Simulation summary

DFT-HSE06 run on missing oxygen atom near the interface of o-HfO2(100) on a-SiO2, distance into orthorhombic HfO2 from interface 1: 1.8 Å, site with 3 Hf bonds (remark: one site in one model; a metastable level; this method missed its lab check; includes rebonding) finished: vertical 0→-1 CTL above the VBM of o-HfO2 = 6.19 eV, reorganization energy in the final charge state, q = 0 → -1 = 0.99 eV, vertical -1→0 CTL above the VBM of o-HfO2 = 3.37 eV, reorganization energy in the final charge state, q = -1 → 0 = 1.82 eV, mass-weighted structural difference between the equilibrium geometries in charge states 0 and -1 = 7.9 amu^½ Å